DFT results

hexagonal PrCuSi (P63/mmc) by DFT-r2SCAN => width of the hyperbolic region 0.00 eV, mean imaginary part of the interband dielectric function from 800 to 2500 nm 31